Simulation summary

According to v2-sregTM, a Hf-on-Nb substitution (Hf_Nb) (15-fold site) in Nb5AlSn2 (No. 15) (1 out of 20) (remark: doubtful: the cells may differ in a second way, such as a distortion that only some of them made, so their differences needn't come from the stated change) has a density of states within about 0.4 eV of the Fermi level of 0.627 states/eV per atom. According to r2SCAN+SOC, Ta2W3Mo2 (No. 12) has a density of states within about 0.4 eV of the Fermi level of 0.433 states/eV per atom. At the PBEsol level, a Li-on-Cu substitution (Li_Cu) (site 1 of 4) in PdAu2Cu4Sn5 (No. 156) (1 out of 12) shows a density of states within about 0.4 eV of the Fermi level of 0.399 states/eV per atom. According to SOGGA11, Mg2AuGa2 (C2/m) has a density of states within about 0.4 eV of the Fermi level of 0.300 states/eV per atom. According to HSE06, Y2Ni2Si (No. 12) has a density of states within about 0.4 eV of the Fermi level of 0.452 states/eV per atom. According to MS-PBEl, a neutral Cr-on-Co antisite in Cr2Co (I4/mmm) (27-atom cell) has a density of states within about 0.4 eV of the Fermi level of 0.880 states/eV per atom. According to BEEF-vdW, a Fe-on-Pt substitution (Fe_Pt) in Y3IrPtAgIn3 (No. 143) (1 out of 6) has a density of states within about 0.4 eV of the Fermi level of 0.625 states/eV per atom, a net spin moment of the cell of 0.012 μB and a largest spin moment on one atom of 0.004 μB. At the PBEsol level, ε-tantalum nitride (No. 189) shows a density of states within about 0.4 eV of the Fermi level of 0.115 states/eV per atom. At the optB86b-vdW level, Ag substituting for W (14-fold site) in W (Pm-3n) (12.5% Ag) shows a density of states within about 0.4 eV of the Fermi level of 0.696 states/eV per atom. According to r2SCAN, LaZr15Si8 (No. 44) has a density of states within about 0.4 eV of the Fermi level of 0.609 states/eV per atom. According to r2SCAN, Ni2Se3 (No. 148) has a density of states within about 0.4 eV of the Fermi level of 0.557 states/eV per atom. At the r2SCAN level, TaPd9In2 (No. 139) shows a density of states within about 0.4 eV of the Fermi level of 0.361 states/eV per atom. At the HSE06 level, a W-on-Ta substitution (W_Ta) in Heusler TaCo2Al (1 out of 8) shows a density of states within about 0.4 eV of the Fermi level of 0.153 states/eV per atom, a spin polarisation near the Fermi level of 64.45 %, a net spin moment of the cell of 17 μB and a largest spin moment on one atom of 1.423 μB. At the HSE06 level, SrMgPdGe2 (I-4m2) shows a density of states within about 0.4 eV of the Fermi level of 0.289 states/eV per atom. At the LDA level, a Sb-on-S substitution (Sb_S) (site 4 of 8) in WMo2VS8 (No. 156) (1 out of 24) shows a density of states within about 0.4 eV of the Fermi level of 0.231 states/eV per atom, a net spin moment of the cell of 0.004 μB and a largest spin moment on one atom of 0.001 μB. According to vdW-DF-cx, a Pb-on-Ag substitution (Pb_Ag) in HfZrAg (No. 129) (1 out of 8) has a density of states within about 0.4 eV of the Fermi level of 0.892 states/eV per atom. At the r2SCAN+SOC level, neutral Rh on the Ge site (Rh_Ge) (4-fold site) in La2Rh4ZnGe3 (No. 115) (supercell size: 30 atoms) shows a density of states within about 0.4 eV of the Fermi level of 0.545 states/eV per atom. At the BEEF-vdW level, HfMoCr4 (No. 216) shows a density of states within about 0.4 eV of the Fermi level of 1.137 states/eV per atom. According to N12, a neutral W vacancy in BaSrCoWO6 (F-43m) (40-atom cell) (remark: not the ground state) has a density of states within about 0.4 eV of the Fermi level of 0.330 states/eV per atom, a spin polarisation near the Fermi level of -62.40 %, a net spin moment of the cell of 10.14 μB and a largest spin moment on one atom of 1.871 μB. At the LDA level, an Ag-on-Ni substitution (Ag_Ni) in TaNi (No. 194) (1 out of 18) shows a density of states within about 0.4 eV of the Fermi level of 1.091 states/eV per atom. According to r2SCAN, a P-on-S substitution (P_S) (next to 3 Sn) in WSn3S4Se4 (No. 160) (1 out of 8) (remark: doubtful: the average over energy may be far from the value at the Fermi level itself, and can even change the other way) has a density of states within about 0.4 eV of the Fermi level of 0.413 states/eV per atom. According to r2SCAN, a Cd-on-Au substitution (Cd_Au) in BaAuZn2Ge (No. 107) (1 out of 5) has a density of states within about 0.4 eV of the Fermi level of 0.356 states/eV per atom. At the optB88-vdW level, TiCrP (No. 189) shows a density of states within about 0.4 eV of the Fermi level of 0.648 states/eV per atom. At the PBEsol level, MoPt3 (P4/mmm) shows a density of states within about 0.4 eV of the Fermi level of 0.809 states/eV per atom.